r2SCAN+rVV10 run on glassy Sc2O3, one N2 molecule, most stable site in a single supercell, center 1.81 Å from the nearest unperturbed host atom, shortest guest–host distance d(N–Sc) = 2.25 Å, static (remark: a learned potential made the glass; bonds of the glass change; for the intact gas, which may also react with the glass) finished: net Bader charge on the molecule = -0.21 e, internuclear distance of the molecule's bond = 1.115 Å, displacement of the most displaced atom of the amorphous host = 0.74 Å, glass strain energy = 0.74 eV
r2SCAN+rVV10 run on amorphous GeSe2, one CH4 molecule, at one cell's bottleneck, centred 2.5 Å from the nearest atom of the undisturbed glass, closest contact H to Se 2.51 Å, at the transition state (remark: a learned potential made the glass) finished: net Bader charge on the molecule = -0.03 e, max. bond length (molecule) = 1.090 Å, displacement of the most displaced atom of the amorphous host = 0.78 Å, glass strain energy = 0.58 eV
r2SCAN+rVV10 run on amorphous Ta3N5, one N2 molecule, at one cell's lowest site, centred 2.24 Å from the nearest atom of the undisturbed glass, closest contact N to Ta 2.20 Å, at rest (remark: a learned potential made the glass; bonds of the glass change; for the intact gas, which may also react with the glass) finished: net Bader charge on the molecule = -0.26 e, internuclear distance of the molecule's bond = 1.120 Å, displacement of the most displaced atom of the amorphous host = 0.49 Å, glass strain energy = 0.84 eV
r2SCAN+rVV10 run on glassy MgAl2O4, one H2 molecule, most stable site in a single supercell, center 2.45 Å from the nearest unperturbed host atom, shortest guest–host distance d(H–O) = 2.28 Å, static (remark: a learned potential made the glass) finished: net Bader charge on the molecule = -0.03 e, internuclear distance of the molecule's bond = 0.750 Å, displacement of the most displaced atom of the amorphous host = 0.12 Å, glass strain energy = 0.03 eV